ωB97M(2)//PBE0-D3(BJ) predicts that the gas-phase reaction TiCl3(OiPr) → TiHCl3 + Me2CO (remark: not checked against measurements; the saddle lies below the separated products; a structure keeps a stray imaginary mode) has a one-step enthalpy of the transition state relative to the reactants at 298 K of 212.1 kJ/mol. r2SCAN on HSE06 geometries predicts that a B dopant on a Si site (B_{Si}) in α-quartz silicon(IV) oxide (charge +1, spin 1, about C2 symmetry, nucleus: O with 2 Si at 1.59 to 1.63 Å, 2.61 Å from the atom with the most spin, mean of 2 alike) (remark: a lower, rearranged state exists; HSE06, which gave the structure, may spread the hole too far) has a ¹⁷O nuclear quadrupole coupling e²Qq/h of -5.07 MHz and an atomic spin population (Voronoi partitioning) of 0.066 electrons. ωB97M-V//ωB97X-D3(BJ) gives the gas-phase dissociative electron attachment e⁻ + EtOH → CH2OH⁻ + CH3 (parent molecule: ethanol) (remark: not checked against measurements) a thermodynamic threshold energy at 0 K of 3.90 eV. r2SCAN gives a K interstitial defect (Kᵢ) in 4H-carborundum (minimum-energy geometry along the jump path) (remark: depends on the cell's size; not checked against measurements) a trace of the relaxation volume tensor for q = +1, EF at the VBM of 20.2 Å³ and a relaxation volume for q = +1, EF at the CBM of 20.6 Å³.